First-principles data

Formula & Space group & Functional & Remark & Formation energy per atom [eV/atom] & experiment \\
\hline
orthorhombic NiFe$_7$B$_4$ & Cmm2 & GGA-PBEsol & - & -0.36 & - \\
Zr2SiGe & Pmmm & r²SCAN & - & -0.60 & - \\
cubic Co$_6$MnO$_8$ & Fm$\bar{3}$m & GGA-PBE & not the ground state & -0.81 & - \\
Sr3ReH7 & P63/mmc & PET-OMat-S (machine-learned potential) & - & -0.43 & - \\
AuIn & R-3m & GGA-PBE & doubtful: it relaxed to a cell whose proportions differ from the given one's by over 8% & -0.10 & AuIn (phase not stated): formation enthalpy = -10.8 kcal/mol (298.15 K) \\
tetragonal TaVN$_2$ & P4/mmm & TPSS & not the ground state; doubtful: it includes the strain energy of another functional's geometry & -0.98 & - \\
trigonal EuZn$_2$CSe & P3m1 & MACE-MPA-0 (machine-learned potential) & - & -0.23 & - \\
M'-lutetium tantalate & - & WC & - & -3.48 & - \\
trigonal Sc$_4$InBN$_6$ & P3m1 & MACE-MPA-0 (machine-learned potential) & - & -1.06 & - \\
orthorhombic Gd$_2$OSe$_2$ & Pnma & GGA-PBEsol & - & -2.53 & - \\
LaScHf2O7 & C2 & MACE-MPA-0+D3(BJ) (machine-learned potential) & - & -3.65 & - \\
Na2Au4CdS4 & Ibam & vdW-DF-cx & - & -0.50 & - \\